{"compound": "ordered Cd0.5Zn0.5O", "space_group": "No. 156", "system": "point defect V_{Cd}[0] (site 1 of 3), 36-atom cell, chemical potentials of the pure elements", "method": "DFT-PBEsol", "energy of formation [eV]": 4.80}
{"compound": "ZnK4P2", "space_group": "No. 166", "system": "(11-20) surface, 14.1 Å thick", "method": "HSE06@PBE", "ionization potential [eV]": 3.21}
{"compound": "cadmium monoantimonide", "space_group": "No. 61", "system": "(010) surface, 12.4 Å thick", "method": "DFT-r2SCAN", "ionization potential [eV]": 4.62}
{"compound": "ordered InTe0.5Se0.5", "space_group": "No. 123", "system": "point defect V_{Te}[0], supercell of 32 atoms", "method": "DFT-PBE", "average nearest-neighbor outward relaxation at the defect site [Å]": -0.293, "displacement d_max of the most displaced host atom [Å]": 0.299}
{"compound": "VWTa2Ge2Si6", "space_group": "I4mm", "method": "revTPSS", "remark": "doubtful: it includes the strain energy of another functional's geometry", "E_form [eV/atom]": -0.47}
{"compound": "Bi2Mg2Ca", "space_group": "No. 164", "system": "(11-20) surface, 7.2 Å thick", "method": "DFT (LDA)", "remark": "doubtful: it includes the strain energy of another functional's geometry", "γ_surf [J m⁻²]": 0.69}
{"compound": "B20 NiSi", "space_group": "P213", "method": "DFT (LDA)", "electronic density of states near the Fermi level (within about 0.2 eV) [states/eV per atom]": 0.334}
{"compound": "chalcopyrite silver gallium ditelluride", "system": "(110) surface, 4.4 Å thick", "method": "DFT-PBEsol", "electron affinity χ [eV]": 3.77}
{"compound": "TiGe3Si2N8", "space_group": "Pm", "system": "C substituting for N (site 2 of 8), 1 in 24", "method": "DFT-HSE06", "remark": "doubtful", "calculated largest eigenvalue gap in the neighborhood of the Fermi level [eV]": 1.974}
{"compound": "ordered Si0.5Ge1.5CO2", "space_group": "No. 5", "method": "PBE+D3(BJ)", "remark": "doubtful", "directionally averaged hole effective mass (harmonic mean) [m₀]": 0.755}
{"compound": "Y2InSc2N5", "space_group": "No. 71", "system": "(010) surface, 4.7 Å thick", "method": "DFT-PBEsol", "ionization potential [eV]": 3.62}
{"compound": "GeCr2SiTe6", "space_group": "R3", "system": "sheet, 2 layers", "method": "PBE+D3(BJ)", "total magnetic moment per atom [μB/atom]": 0.60}
{"compound": "ordered Hg0.5Zn0.5Se", "space_group": "No. 156", "method": "DFT (LDA)", "remark": "doubtful: it includes the strain energy of another functional's geometry", "E_form [eV/atom]": -0.36}
{"compound": "SnGe2SeTe2", "space_group": "No. 8", "method": "MACE-MPA-0 (machine-learned potential)", "remark": "without LO-TO splitting", "top zone-centre optical mode [cm⁻¹]": 171}
{"compound": "HfZrO4", "space_group": "P21", "system": "(001) surface, 15.7 Å film", "method": "PET-MAD-S 1.6+D3(BJ) (machine-learned potential)", "γ_surf [J m⁻²]": 3.07}
{"compound": "niobium subcarbide", "space_group": "No. 164", "system": "point defect B_{C}, doped at 1 in 9, biaxially strained by -1% in the (0001) plane", "method": "DFT-PBEsol", "energy of substitution [eV]": 0.75}